Simulation summary

formula, case, functional, remark, transition level above valence band (-1/-2) [eV], transition level below conduction band (-1/-2) [eV]
2H-AlN, "O_i, net spin 1 μB at charge -1 and 0 μB at charge -2, in a metastable form at charge -1", DD-r2SCAN, one charge is never the lowest (negative U), 2.89, 3.75